DFT results

crystal	case	method	remark	minimum energy thermochemically required for the reaction at 0 K [eV]
gas-phase dissociative ionization e⁻ + MoO2(NEtMe) → MoO(NEtMe) + O⁺ + 2 e⁻	-	B2GP-PLYP-D3(BJ)//ωB97X-D3(BJ)	not checked against measurements	20.50
ion-pair dissociation of gaseous Sn(SiH3) into Sn⁺ and SiH3⁻ by electron impact	-	CCSD(T)//ωB97X-D3(BJ)	not checked against measurements	7.87
electron-induced fragmentation of a free Cu(C2H4) molecule into a singly charged copper cation, neutral C2H4 and 2 outgoing electrons	-	PBE0-D3(BJ)//ωB97X-D3(BJ)	not checked against measurements	8.23
dissociative ionization of gaseous CCl2I into CClI + Cl⁺ + 2 e⁻ by electron impact	-	r2SCAN-D4//ωB97X-D3(BJ)	not checked against measurements	16.18
gas-phase ion-pair formation e⁻ + GeCl(OMe) → Ge(OMe)⁺ + Cl⁻ + e⁻	-	ωB97M-V//ωB97X-D3(BJ)	not checked against measurements	7.14
dissociative electron attachment to gas-phase TiI3 yielding TiI2⁻ + I	-	ωB97M-V//ωB97X-D3(BJ)	not checked against measurements; unsure, as CCSD(T) disagrees; a ground state's spin is unsure	0.94
dissociative electron attachment to gas-phase BCl3(NH3) yielding Cl⁻ and BCl2(NH3)	-	ωB97M-V//ωB97X-D3(BJ)	not checked against measurements	1.50
F atom loss on electron ionization of gaseous CF3CHFCF3 leaving a rearranged CF3CHCF3⁺ cation and 2 free electrons	parent molecule: 1,1,1,2,3,3,3-heptafluoropropane	r2SCAN-D4//ωB97X-D3(BJ)	-	13.85
reaction OsI3(g) + e⁻ → OsI2⁺(g) + I⁻(g) + e⁻	-	r2SCAN-D4//ωB97X-D3(BJ)	not checked against measurements	7.73
EI fragmentation RuCl3(OH) + e⁻ → [OH]⁺ + RuCl3 + 2e⁻ (gas phase)	-	ωB97M-V//ωB97X-D3(BJ)	not checked against measurements	15.56
the gas-phase dissociative electron attachment e⁻ + Mo(CO)2(NO) → Mo(CO)(NO)⁻ + CO	-	PBE0-D3(BJ)//ωB97X-D3(BJ)	not checked against measurements	0.61
dissociative ionization of gaseous SOI2 into SOI + I⁺ + 2 e⁻ by electron impact	-	B2GP-PLYP-D3(BJ)//ωB97X-D3(BJ)	not checked against measurements	11.32
gas-phase dissociative ionization e⁻ + C3F8 → n-C3F7 + F⁺ + 2 e⁻	parent molecule: octafluoropropane	B2GP-PLYP-D3(BJ)//ωB97X-D3(BJ)	this method's mean absolute error is over its lab check's limit	22.55
gas-phase dissociative electron attachment e⁻ + NbO(OMe) → NbO + OCH3⁻	-	CCSD(T)//ωB97X-D3(BJ)	not checked against measurements; some of this molecule's thresholds have a large triples correction	2.69
the gas-phase dissociative ionization e⁻ + RuO2F → RuO2 + F⁺ + 2 e⁻	-	B2GP-PLYP-D3(BJ)//ωB97X-D3(BJ)	not checked against measurements	21.53
gas-phase ion-pair formation e⁻ + TeMe(CF3) → Te(CF3)⁻ + CH3⁺ + e⁻	-	PBE0-D3(BJ)//ωB97X-D3(BJ)	not checked against measurements	9.77